DFT results

[PBEsol] m-hafnium oxide, aluminum on the hafnium site, in the q = -1 charge state: distance from Al to O (the nearest O) = 1.86 Å, stretching force constant between Al and O (the nearest O) = 5.4 eV/Å², distance from Al to O (the 2nd nearest O) = 1.93 Å, stretching force constant between Al and O (the 2nd nearest O) = 2.8 eV/Å², distance from Al to O (the 3rd nearest O) = 1.96 Å, stretching force constant between Al and O (the 3rd nearest O) = 1.1 eV/Å²
[PBEsol] alpha-gallium oxide, aluminum on the gallium site, neutral charge state: distance from Al to O (the 3 nearest O) = 1.89 Å, stretching force constant between Al and O (the 3 nearest O) = 4.7 eV/Å², distance from Al to O (the 4th to 6th nearest O) = 1.99 Å, stretching force constant between Al and O (the 4th to 6th nearest O) = 1.3 eV/Å²
[HSE06] ZnInGaO4 (R3m), Al on Ga's site, ordered model, neutral: distance from Al to O (the 3 nearest O) = 1.85 Å, stretching force constant between Al and O (the 3 nearest O) = 6.7 eV/Å², distance from Al to O (the 4th to 5th nearest O) = 1.91 Å, stretching force constant between Al and O (the 4th to 5th nearest O) = 3.6 eV/Å²